- C10H16Ga2 (P21/c): r2SCAN+rVV10 ⟨V_Bader⟩(Ga) 13.6 Å^3, ⟨V_Bader⟩(C) 12.2 Å^3, ⟨V_Bader⟩(H) 6.5 Å^3
- Hf4N3 (No. 12): DFT-r2SCAN color coordinate L* 74, CIELAB a* 0.00, b* 7, C* value in CIELAB color space 7
- FeIr2Pt (No. 10): DFT-r2SCAN net magnetic moment μ 0.00 Bohr magnetons per atom
- Ca5LaPd6 (Cmmm): DFT-r2SCAN bare intraband plasma frequency ħω_p 3.78 eV, lowest plasmon energy 9.79 eV, localized surface plasmon resonance quality factor −ε_1/ε_2 at 633 nm 0.91, solar-weighted absorptance of an optically thick sample 36 %, light transmittance τ_v of a 10 nm layer 43 %, width of the hyperbolic region 0.00 eV